According to PBEsol with Hubbard-I f levels, trigonal SmLiSe2 (P3m1) has a calculated Hubbard-I band gap, where it vanishes or is determined by a 4f level of 2.3 eV.